wurtzite GaN (space group P63mc), interstitial Ni, charge +1, spin 1/2, about Cs symmetry
functional: r2SCAN on HSE06 geometries
total gallium spin population: 0.01 electrons
total nitrogen spin population: 0.20 electrons
total nickel spin population: 0.79 electrons

InGaZnO4 (space group P2/m), interstitial Ga, Ga and Zn ordered in rows, charge +2, spin 1/2, about Cs symmetry
functional: PBEsol on HSE06 geometries
remark: this charge is never the stable one
total gallium spin population: 0.14 electrons
total indium spin population: 0.18 electrons
total oxygen spin population: 0.63 electrons
total zinc spin population: 0.05 electrons